Within r2SCAN+rVV10, POCl3 [Pnma] is found to have a ΔH_f of -1.27 eV per atom. Experiment gives POCl3 (phase not stated) a formation enthalpy of -1.3035 eV/atom (298 K).